DFT results

Compound & Space group & Functional & Remark & ΔEf [eV/atom] \\
\hline
ordered GeS0.2Se0.2Te0.6 & No. 160 & PBEsol & doubtful: it relaxed to a cell whose proportions differ from the given one's by over 8% & -0.01 \\
Ti2Ni3 & No. 12 & WC & doubtful: it includes the strain energy of another functional's geometry & -0.39 \\
Cs2TlInBr4 & No. 10 & r2SCAN+SOC & - & -1.49 \\
Hg3MgZn3Se7 & No. 1 & SOGGA & doubtful: it includes the strain energy of another functional's geometry & -0.49 \\
LiCuHgSnS4 & No. 82 & HSE06 & - & -0.63 \\
ordered ZrSb0.5P0.5 & No. 194 & SCAN+rVV10 & - & -1.27 \\
ordered AgIn0.5Al0.5SSe & No. 1 & optPBE-vdW & - & -0.62 \\
VZn3 & No. 63 & r2SCAN+D3(BJ)-ATM & - & 0.01 \\